Crystal, Symmetry, Functional, Result
AcSeF, P6_3/mmc, r2SCAN + spin-orbit coupling, spin-orbit split-off energy 0.59 eV; spin splitting ΔE_VB 0.00 meV; valence-band spin-splitting coefficient α 0.00 eV Å; conduction-band spin splitting 0.00 meV; CB spin-splitting coefficient α 0.00 eV Å
ScAuGe, F-43m, r2SCAN + spin-orbit coupling, spin-orbit split-off energy 0.67 eV; spin splitting ΔE_VB 0.00 meV; conduction-band spin splitting 0.00 meV; CB spin-splitting coefficient α 0.15 eV Å
MgGaAlTe4, I-4, r2SCAN + spin-orbit coupling, spin-orbit split-off energy 0.81 eV; spin splitting ΔE_VB 14 meV; valence-band spin-splitting coefficient α 0.27 eV Å; conduction-band spin splitting 0.00 meV; CB spin-splitting coefficient α 0.06 eV Å
NaCl-type MgTe, -, r2SCAN + spin-orbit coupling, spin-orbit split-off energy 0.89 eV; spin splitting ΔE_VB 0.00 meV; valence-band spin-splitting coefficient α 0.00 eV Å; conduction-band spin splitting 0.00 meV; CB spin-splitting coefficient α 0.00 eV Å
Cu2MgSiTe4, I-42m, r2SCAN + spin-orbit coupling, spin-orbit split-off energy 0.48 eV; spin splitting ΔE_VB 0.00 meV; conduction-band spin splitting 5 meV; CB spin-splitting coefficient α 0.24 eV Å
AcUN3, Pm-3m, r2SCAN + spin-orbit coupling, spin-orbit split-off energy 1.90 eV; spin splitting ΔE_VB 0.00 meV; valence-band spin-splitting coefficient α 0.00 eV Å; conduction-band spin splitting 0.00 meV; CB spin-splitting coefficient α 0.00 eV Å
SrHfS3, R-3, r2SCAN + spin-orbit coupling, spin-orbit split-off energy 0.17 eV; spin splitting ΔE_VB 0.00 meV; valence-band spin-splitting coefficient α 0.00 eV Å; conduction-band spin splitting 0.00 meV; CB spin-splitting coefficient α 0.00 eV Å
ordered GaAs0.875P0.125, F-43m, r2SCAN + spin-orbit coupling, spin-orbit split-off energy 0.30 eV; spin splitting ΔE_VB 0.00 meV; conduction-band spin splitting 0.00 meV
Li3PtIn3O8, R-3m, r2SCAN + spin-orbit coupling, spin-orbit split-off energy 0.35 eV; spin splitting ΔE_VB 0.00 meV; valence-band spin-splitting coefficient α 0.00 eV Å; conduction-band spin splitting 0.00 meV; CB spin-splitting coefficient α 0.00 eV Å
Ca6TiO8, Fm-3m, r2SCAN + spin-orbit coupling, spin-orbit split-off energy 0.039 eV; spin splitting ΔE_VB 0.00 meV; valence-band spin-splitting coefficient α 0.00 eV Å; CB split-off energy 0.023 eV; conduction-band spin splitting 0.00 meV
HgGa2SeS3, P1, r2SCAN + spin-orbit coupling, spin-orbit split-off energy 0.15 eV; spin splitting ΔE_VB 0.00 meV; valence-band spin-splitting coefficient α 0.20 eV Å; conduction-band spin splitting 0.00 meV; CB spin-splitting coefficient α 0.16 eV Å
HgZnSe2, Pna21, r2SCAN + spin-orbit coupling, spin-orbit split-off energy 0.31 eV; spin splitting ΔE_VB 0.00 meV; conduction-band spin splitting 0.00 meV; CB spin-splitting coefficient α 0.25 eV Å
BaSrZnAs2, Cmc2_1, r2SCAN + spin-orbit coupling, spin-orbit split-off energy 0.23 eV; spin splitting ΔE_VB 0.00 meV; valence-band spin-splitting coefficient α 0.15 eV Å; conduction-band spin splitting 0.00 meV; CB spin-splitting coefficient α 0.09 eV Å
Ca6TeSe5, C2/m, r2SCAN + spin-orbit coupling, spin-orbit split-off energy 0.52 eV; spin splitting ΔE_VB 0.00 meV; valence-band spin-splitting coefficient α 0.00 eV Å; conduction-band spin splitting 0.00 meV; CB spin-splitting coefficient α 0.00 eV Å
SrCa2SbN, P4/mmm, r2SCAN + spin-orbit coupling, spin-orbit split-off energy 0.27 eV; spin splitting ΔE_VB 0.00 meV; valence-band spin-splitting coefficient α 0.00 eV Å; conduction-band spin splitting 0.00 meV; CB spin-splitting coefficient α 0.00 eV Å
ZnGa2Te4, I-42m, r2SCAN + spin-orbit coupling, spin-orbit split-off energy 0.84 eV; spin splitting ΔE_VB 0.00 meV; valence-band spin-splitting coefficient α 0.20 eV Å; conduction-band spin splitting 9 meV; CB spin-splitting coefficient α 0.28 eV Å